First-principles data

r²SCAN+rVV10 predicts that monoclinic barium gallium bromide (Ba6GaBr5) [C2/m] has a states at the Fermi level per eV per atom of its element (Ba 5d) of 0.62, a states at the Fermi level per eV per atom of its element (Ga 4s) of 0.016, a states at the Fermi level per eV per atom of its element (Ga 4p) of 0.29 and a states at the Fermi level per eV per atom of its element (Br 4p) of 0.031.